Calculated properties

r2SCAN+rVV10 predicts that a (100) slab of NiPt2Co (I4/mmm) (9.4 Å film) has a density of states within about 0.2 eV of the Fermi level of 0.830 states/eV per atom, a spin polarisation near the Fermi level of -55.99 % and a largest spin moment on one atom of 2.288 μB.
HSE06 predicts that the (10-11) surface of RuIr3 (P63/mmc) (9.6 Å film) has a work function of 4.89 eV.
HSE06 gives a Bi atom occupying a Zr lattice site (13-fold site) in ZnZr6N (P-1) (1 in 18) a substitution energy of -0.06 eV.
HSEsol predicts that a neutral Si vacancy in ZrFe10Si2 (C2/m) (26-atom cell) has a density of states within about 0.4 eV of the Fermi level of 0.406 states/eV per atom, a spin polarisation near the Fermi level of -30.68 %, a net spin moment of the cell of 52.39 μB and a largest spin moment on one atom of 3.119 μB.
r2SCAN gives Sn2Zn2AgCu3S8 (P1) a density of 4.636 g/cm³, a mean distance to the nearest neighbour of 2.314 Å, a lattice constant a of 6.400 Å, a lattice constant b of 6.718 Å, a lattice constant c of 7.691 Å and a mean distance from Cu to its 4 nearest neighbours of 2.305 Å.
r2SCAN+rVV10 gives a (100) slab of ZnCaBaP2 (Cmc21) (4.2 Å film) an ionization potential of 2.56 eV.
PBEsol gives Pd2Mo (R-3m) a density of states within about 0.2 eV of the Fermi level of 1.057 states/eV per atom and a mean Fermi velocity of 4.199 10⁵ m/s.
r2SCAN+D3(BJ)-ATM gives a (010) slab of Zn4CdS2Te3 (Cm) (8.3 Å film) a calculated band gap of 2.40 eV.
PBEsol gives a Zr atom occupying a Ba lattice site (9-fold site) in AuCaBa2 (P4mm) (1 in 16) a density of states within about 0.4 eV of the Fermi level of 1.031 states/eV per atom.
r2SCAN gives a Cd atom occupying a Cu lattice site (4-fold site) in ZnCu5O8 (I-4m2) (1 in 10) a largest spin moment on one atom of 0.924 μB.
r2SCAN predicts that CoIr2Sc (C2/m) has a volume of 14.6 Å³ per atom.
r2SCAN gives a (010) slab of NiRb4O4 (C2/m) (12.7 Å film) an electron affinity of 3.25 eV.